PBEsol on HSE06 bands + spin-orbit coupling run on wurtzite SiC (remark: doubtful) finished: electron mobility at 300 K (in the basal plane) = 1313 cm²/(V s) [lab value: SiC (4H, P63mc): electron mobility = 1000 cm²/(V s) (in the basal plane)]